First-principles data

BaMnF5 [P212121]
functional: r²SCAN+rVV10
calculated bandgap energy: 1.36 eV

Li5AlSi2O8 [P21]
functional: r²SCAN
calculated bandgap energy: 5.45 eV

tetragonal Ag2ZnGeTe4 [No. 82]
functional: HSE06
calculated bandgap energy: 0.90 eV

orthorhombic FeB2O4 [No. 60]
functional: HSE06
calculated bandgap energy: 3.70 eV

monoclinic La12Bi3TaO28 [No. 12]
functional: r²SCANh
calculated bandgap energy: 2.98 eV

monoclinic TlIn5Se7 [No. 11]
functional: evGW0
calculated bandgap energy: 1.03 eV

Ba24TiSn7O40 [I-4m2]
functional: HSE06
calculated bandgap energy: 3.09 eV

InAl2As3 [Cc], start: r²SCAN
functional: GW (G0W0 from r²SCAN)
calculated bandgap energy: 2.25 eV

tetragonal Pb16RhTi15O48 [No. 107]
functional: r²SCAN
calculated bandgap energy: 0.38 eV

cubic trisilver phosphate
functional: HSE06
calculated bandgap energy: 1.78 eV

monoclinic yttrium oxytungstate
functional: HSE06
calculated bandgap energy: 4.86 eV

hexagonal GaTi4N3 [No. 194]
functional: HSE06
calculated bandgap energy: 0.00 eV

orthorhombic La2GaP [No. 63]
functional: HSE06
calculated bandgap energy: 0.00 eV

orthorhombic La3AlSe6 [No. 36]
functional: r²SCAN
calculated bandgap energy: 2.22 eV

orthorhombic Te2SeO7 [No. 31]
functional: r²SCAN+rVV10
calculated bandgap energy: 3.59 eV

rhombohedral Ti15WS32 [No. 166], spin polarization neglected
functional: r²SCANh
calculated bandgap energy: 0.00 eV